MnZn₂WO₆ (R3), Ag(Mn), 1 in every 4 substituted
functional: HSE06
remark: not the ground state; doubtful: it includes the strain energy of another functional's geometry
energy of substitution: 5.14 eV

LaPd₂SbP (Cmme), Ag(Pd) (5-fold site), 1 in every 12 substituted
functional: MACE-MPA-0 (machine-learned potential)
energy of substitution: 1.42 eV

Pt₇In (Fm3̄m), Ge(In), 1 in every 4 substituted
functional: HSE06
energy of substitution: 0.48 eV

La₂Pd₂PAsO₂ (P4mm), Sn(As), 1 in every 4 substituted
functional: PBEsol
energy of substitution: 0.15 eV

L12 PtNi₃ (Pm3̄m), Be(Ni), 1 in every 24 substituted
functional: optPBE-vdW
remark: doubtful: it includes the strain energy of another functional's geometry
energy of substitution: -0.77 eV

Ti₃Sn (Pm3̄m), Ge(Sn), 1 in every 8 substituted
functional: HSE06
energy of substitution: -0.38 eV

1T-TiS₂, F(S), 1 in every 18 substituted
functional: HSE06
remark: doubtful: it includes the strain energy of another functional's geometry
energy of substitution: -2.40 eV

Cu₂Sn (P4/nmm), Ge(Sn), 1 in every 8 substituted
functional: HSE06
remark: doubtful: it includes the strain energy of another functional's geometry
energy of substitution: 0.36 eV